Calculated properties

| formula | space group | functional | theoretical energy band gap [eV] |
|---|---|---|---|
| calcium metagermanate perovskite | Pnma | hybrid DFT (HSE06) | 3.9 |